Computed values

With GGA-PBE, we obtain for ZrSi₂N₄ (space group #122) an E_form of -1.08 eV/atom.

With PBE+U, we obtain for double perovskite Ba₂NiWO₆ an E_form of -2.61 eV/atom.